Q: What does r2SCAN+rVV10 give for Hg2CdS3 (space group Cc)?
A: The energy offset between the first and second valence bands is 0.00 eV.

Q: What does r2SCAN+rVV10 give for Rb2Li2CaBr6 (space group C2/m)?
A: The energy offset between the first and second valence bands is 0.05 eV.

Task: estimate the r2SCAN+rVV10 result for Tl3Mg2PaSe6 (space group C2/m).
Answer: energy offset between the first and second valence bands 0.62 eV

Q: What does r²SCAN give for Ag2PbSiF8 (space group P2/m)?
A: The energy offset between the first and second valence bands is 0.27 eV.

Task: estimate the r²SCAN result for BaAl2SiS6 (space group P1).
Answer: energy offset between the first and second valence bands 0.18 eV

Task: estimate the r2SCAN+rVV10 result for Ca2ZnSb2 (space group P21/c).
Answer: energy offset between the first and second valence bands 0.00 eV

Task: estimate the r2SCAN+rVV10 result for Ba3AlSb3 (space group Cmce).
Answer: energy offset between the first and second valence bands 0.00 eV

Q: What does r²SCAN give for CsC2N7O6 (space group P-1)?
A: The energy offset between the first and second valence bands is 0.01 eV.

Task: estimate the r2SCAN+rVV10 result for AgGaTeSe (space group I212121).
Answer: energy offset between the first and second valence bands 0.01 eV

Q: What does r²SCAN give for Na4Mg(SCN)6 (space group P-31c)?
A: The energy offset between the first and second valence bands is 0.00 eV.

Q: What does r²SCAN give for α-Li4Zn(PO4)2?
A: The energy offset between the first and second valence bands is 0.00 eV.

Task: estimate the r2SCAN+rVV10 result for Rb4Ce3S8 (space group R-3m).
Answer: energy offset between the first and second valence bands 0.24 eV